DFT results

Within r2SCAN, BaSr2Ca2F10 in I4/mmm is found to have a bulk modulus B_0 of 76 GPa. CoRh2Al4 in P4/mmm was studied in r2SCAN, where its bulk modulus B_0 equals 159 GPa. ScFe6Si6 in P6/mmm was studied in r2SCAN, where its bulk modulus B_0 equals 159 GPa. Within r2SCAN, Y2AgGe in Amm2 is found to have a bulk modulus B_0 of 76 GPa. TaPd6Al in P4/mmm was studied in r2SCAN, where its bulk modulus B_0 equals 202 GPa. Within r²SCAN+rVV10, PdAl2Cl8 in P2_1/c is found to have a bulk modulus B_0 of 11 GPa. Within r2SCAN, Ba2Pt6ZnSi in R-3m is found to have a bulk modulus B_0 of 109 GPa. Y4PdAl12 in Im-3m was studied in r2SCAN, where its bulk modulus B_0 equals 88 GPa. Pt3AuSb8 in R-3 was studied in r2SCAN, where its bulk modulus B_0 equals 106 GPa. Within r²SCAN+rVV10, EuHgGeSe4 in Ama2 is found to have a bulk modulus B_0 of 38 GPa. Within r2SCAN, Sc3BBi in Pm-3m is found to have a bulk modulus B_0 of 82 GPa. LaZn5Al7 in Imm2 was studied in r2SCAN, where its bulk modulus B_0 equals 84 GPa.